First-principles data

[PBEsol] orthorhombic HfZrTi2O8 (C222): energy of mixing from HfTi3O8 and HfZr3O8 in the C222 structure = 17.73 meV/atom